DFT results

Q: What does WC give for Si<sub>3</sub>C<sub>5</sub> in P-43m (remark: without LO-TO splitting)?
A: The highest optical phonon frequency at Γ is 892 1/cm.